Simulation summary

Q: What does EAM (force field) give for the Co-Al-Cu compound Co3AlCu2 (Amm2)?
A: The mean atomic volume is 12 Å^3/atom.

Q: What does r2SCAN+D3(BJ) give for C12H16NiO2S8 (P-1) (P = 2 GPa) (remark: doubtful)?
A: The m_e* is 1.98 m_e.

Q: What does r²SCAN give for Sc2CoIn (P4/mmm)?
A: The density of states within about 0.2 eV of the Fermi energy is 0.427 states/eV per atom, the avg. Fermi velocity v_F is 4.690 10⁵ m/s, the spin polarization around the Fermi energy is -2.35 %, the maximum local spin moment is 1.550 μ_B and the orbital part of the moment on the most strongly magnetic element is 0.046 μ_B.

Q: What does GGA-PBEsol give for Fe6Co2MnNi (I4mm) (I4mm order with 57% unlike pairs)?
A: The density of states within about 0.4 eV of the Fermi energy is 1.073 states/eV per atom, the spin polarization around the Fermi energy is -17.16 %, the maximum local spin moment is 2.741 μ_B and the energy per atom referenced to the P4mm-ordered phase with 0% unlike pairs is 2.822 meV per atom.

Task: estimate the r2SCAN+rVV10+SOC result for Pd6BiTe2 (palladium bismuth telluride) (I4mm).
Answer: density of states within about 0.2 eV of the Fermi energy 0.574 states/eV per atom

Q: What does GGA-PBEsol give for KAgPtF6 (P312) (+2% biaxial strain in the (0001) plane)?
A: The optical transition energy (median) is 6.883 eV, the energy relative to the unstrained structure is 2.536 meV per atom and the average of the two in-plane principal stresses (tension taken as positive) is 1.239 GPa.

Task: estimate the DFT-LDA result for the Al-Ga compound AlGa (Cmcm) (remark: doubtful).
Answer: density of states within about 0.2 eV of the Fermi energy 0.529 states/eV per atom and avg. Fermi velocity v_F 10.43 10⁵ m/s

Task: estimate the r²SCAN result for the Mo-Ru-Co compound Mo3Ru4Co (Cmm2).
Answer: mean atomic volume 14 Å^3/atom